Computed values

Calculations on orthorhombic perovskite NaMgH3 with r²SCAN yield a crystal density of 1.52 g/cc, an E_compound − E_competing phases of -16 meV atom⁻¹ and an E_coh of 2.26 eV atom⁻¹.
Calculations on Cs4PtCO3 in Cm with r2SCAN+rVV10 yield a crystal density of 5.64 g/cc and an E_coh of 4.13 eV atom⁻¹.
Calculations on tetragonal As2 Fe1 K1 V1 in I-4m2 with r²SCAN yield a crystal density of 4.44 g/cc, an E_coh of 3.70 eV atom⁻¹ and an electronic density of states at the Fermi level N(EF) of 0.32 per eV per atom.
With r²SCAN, we obtain for BaRh2Si2 in I4/mmm a crystal density of 6.43 g/cc, an E_compound − E_competing phases of 20 meV atom⁻¹, an E_coh of 5.39 eV atom⁻¹ and an electronic density of states at the Fermi level N(EF) of 0.23 per eV per atom.
Calculations on Na4Ti3O6 in R-3m with r²SCAN yield a crystal density of 3.57 g/cc, an E_compound − E_competing phases of 36 meV atom⁻¹, an E_coh of 5.18 eV atom⁻¹ and an electronic density of states at the Fermi level N(EF) of 0.30 per eV per atom.
With r²SCAN, we obtain for hexagonal Ca1 Mg1 Si1 in P-62m (non-spin-polarized) a crystal density of 2.26 g/cc and an E_coh of 3.31 eV atom⁻¹.
Calculations on K2CS3 in C2/c with r²SCAN yield a crystal density of 1.59 g/cc and an E_coh of 3.67 eV atom⁻¹.
Calculations on Na3LuSb2 in I-42d with r²SCAN yield a crystal density of 4.29 g/cc, an E_compound − E_competing phases of 40 meV atom⁻¹ and an E_coh of 2.86 eV atom⁻¹.
With r2SCAN+rVV10, we obtain for tetragonal B3 Na2 in I4/mmm a crystal density of 2.18 g/cc, an E_compound − E_competing phases of 154 meV atom⁻¹ and an E_coh of 4.16 eV atom⁻¹.
Calculations on CsCl-type RbCl with r2SCAN+rVV10 yield a crystal density of 3.42 g/cc, an E_compound − E_competing phases of -357 meV atom⁻¹ and an E_coh of 3.35 eV atom⁻¹. Experiment gives RbCl (NaCl structure, Fm-3m) a cohesive energy of 3.17 eV per atom. Experiment gives RbCl (cubic, Fm-3m) a density of 2.76 g/cm³ (298 K).
With GGA-PBE, we obtain for hexagonal B1 Lu1 Pt2 in P6222 a crystal density of 14.90 g/cc, an E_compound − E_competing phases of -78 meV atom⁻¹, an E_coh of 6.36 eV atom⁻¹ and an electronic density of states at the Fermi level N(EF) of 0.20 per eV per atom.
Calculations on rhombohedral S1 Se1 Sr2 in R-3m with r2SCAN+rVV10 yield a crystal density of 4.13 g/cc, an E_compound − E_competing phases of 6 meV atom⁻¹ and an E_coh of 4.85 eV atom⁻¹.
Calculations on B3As in R3 with r²SCAN yield a crystal density of 4.09 g/cc, an E_compound − E_competing phases of 164 meV atom⁻¹ and an E_coh of 5.38 eV atom⁻¹.
Calculations on C14 Ti2Ni3Si with GGA-PBE yield a crystal density of 6.55 g/cc, an E_compound − E_competing phases of 33 meV atom⁻¹, an E_coh of 5.52 eV atom⁻¹ and an electronic density of states at the Fermi level N(EF) of 1.00 per eV per atom.
Calculations on infinite-layer CaCuO2 with r²SCAN yield a crystal density of 4.84 g/cc and an E_coh of 4.92 eV atom⁻¹.
Calculations on Mo2RuSb7 in I4/mmm with r²SCAN yield a crystal density of 8.78 g/cc, an E_compound − E_competing phases of -17 meV atom⁻¹ and an E_coh of 3.64 eV atom⁻¹.